r²SCAN gives orthorhombic TiTa₂WP₄ (space group Pmm2, no. 25) a net magnetization of 0.00 μB/atom.